Simulation summary

the gas-phase formation of NbClF4 and HF from NbF5 and HCl by protonolysis was studied in r²SCAN-D4//ωB97X-D3(BJ) (remark: the same calculation in ωB97M-V missed its lab check on activation energies; the saddle lies below the separated products), where its enthalpy of activation at 298 K (singlet pathway, from separated reactants) equals 13.8 kJ/mol.
the gas-phase reaction MoHI3 → MoI2 + HI was studied in CCSD(T)//ωB97M-V (remark: not checked against measurements; the program warned about an electronic state; the products need a change of spin), where its one-step activation enthalpy at 298 K equals 270.5 kJ/mol.
the ligand-exchange pathway from SiCl4 + SiH(CH3)3 to SiHCl3 + SiCl(CH3)3 in the gas phase was studied in ωB97M-V//ωB97X-D3(BJ) (remark: not checked against measurements), where its enthalpy of activation at 298 K (singlet pathway, from separated reactants) equals 164.7 kJ/mol.
the gas-phase reaction GaH2(CF3) → GaH + CHF3 was studied in ωB97M(2)//PBE0-D3(BJ) (remark: not checked against measurements), where its one-step activation enthalpy at 298 K equals 261.3 kJ/mol.